DFT results

We ran r²SCAN on a Zn atom (bonded to 4 O; to 5 O without the defect; 2.98 Å from the defect) at interstitial H (charge +1; as a hydroxyl; nearest metals Zn at 2.3 Å, In at 2.7 Å, Zn at 2.8 Å, In at 2.9 Å and Zn at 3.0 Å) in amorphous indium zinc oxide with an atomic In:Zn ratio of 1:2 (remark: not checked against measurements; a learned potential made the glass; includes a lasting rearrangement of the glass; without the cell's charged background, about 0.2 eV higher per unit of positive charge; with the core hole its sign may differ) and found that its initial-state Zn 1s binding-energy shift (relative to its element's mean in the defect-free film) is -0.31 eV and its initial-state Zn 1s binding-energy shift (relative to the same atom without the defect) is -0.42 eV.
We ran r²SCAN on a Zn atom (neighbours O at 1.93, 1.96, 2.17 and 2.38 Å; H at 1.66 Å; nearest metal In at 2.65 Å; 1.66 Å from the defect) at an O vacancy with one H 3.0 Å away (charge -1; as H on metal; the missing O was bonded to 1 In, 1 Ga and 1 Zn; the metals nearest to the vacant site are Zn at 1.6 Å, In at 2.0 Å, Ga at 2.5 Å, Zn at 3.1 Å and Zn at 3.5 Å) in non-crystalline InGaZnO4 formed by cooling at 270 kelvin per picosecond (remark: not checked against measurements; a learned potential made the glass; it may ionize in a larger cell; metals trap two of the electrons, and in HSE06 such forms are almost never as stable as charge +1; includes a lasting rearrangement of the glass; without the cell's charged background, about 0.2 eV higher per unit of positive charge; with the core hole its sign may differ) and found that its initial-state Zn 1s binding-energy shift (relative to its element's mean in the defect-free film) is 0.65 eV and its initial-state Zn 1s binding-energy shift (relative to the same atom without the defect) is 0.88 eV.
We ran r²SCAN on a Zn atom (bonded to 4 O; 2.45 Å from the defect) at interstitial H (charge -1; as a hydroxyl; nearest metals Zn at 2.4 Å, Ga at 2.4 Å, Zn at 2.4 Å, Zn at 2.6 Å and Ga at 3.2 Å) in amorphous gallium zinc oxide with an atomic Ga:Zn ratio of 1:1 (remark: not checked against measurements; a learned potential made the glass; metals trap two of the electrons; includes a lasting rearrangement of the glass; without the cell's charged background, about 0.2 eV higher per unit of positive charge; with the core hole its sign may differ) and found that its initial-state Zn 1s binding-energy shift (relative to its element's mean in the defect-free film) is 0.28 eV and its initial-state Zn 1s binding-energy shift (relative to the same atom without the defect) is 0.26 eV.
We ran r²SCAN on a Zn atom (bonded to 4 O; to 5 O without the defect; 2.53 Å from the defect) at an O vacancy (charge +2; the missing O was bonded to 1 Ga and 3 Zn; nearest metals Zn at 2.3 Å, Zn at 2.5 Å, Zn at 2.6 Å, Ga at 2.8 Å and Zn at 3.2 Å) in amorphous In-Ga-Zn oxide (In:Ga:Zn = 1:3:6) (remark: not checked against measurements; a learned potential made the glass; includes a lasting rearrangement of the glass; without the cell's charged background, about 0.2 eV higher per unit of positive charge; with the core hole its sign may differ) and found that its initial-state Zn 1s binding-energy shift (relative to its element's mean in the defect-free film) is -0.21 eV and its initial-state Zn 1s binding-energy shift (relative to the same atom without the defect) is 0.15 eV.